{"compound": "BeZn2S3", "space_group": "#160", "method": "DFT (r2SCAN)", "average κL at 300 K [W m-1 K-1]": 18.06, "lattice thermal conductivity perpendicular to the c axis at 300 K [W m-1 K-1]": 19.20, "c-axis phonon thermal conductivity κph at T = 300 K [W m-1 K-1]": 15.79, "directionally averaged lattice thermal conductivity at 300 K without isotope scattering [W m-1 K-1]": 19.17}